[HISS] Mg2AgZn2Hg (C2/m), +2.25% biaxial strain in the (001) plane: cell volume per atom = 19.2 A^3/atom
[r²SCAN] D022 titanium trialuminide: lattice constant a = 3.821 Å, cell parameter along the c axis = 8.562 Å, mass density = 3.422 g cm⁻³, mean nearest-neighbour distance = 2.702 Å, minimum pair distance r_min around Al sites = 2.702 Å [expt.: a = 3.849 Å (tetragonal), density 3.371 g/cm³ (X-ray density)]
[HSE] Ca5Se4Te (I4/m), -3% biaxial strain in the (001) plane, other dimensions held: theoretical minimum direct band gap = 3.230 eV
[GGA-PBEsol] Be2Cd4STe5 (P3m1): electron effective mass = 0.12 mₑ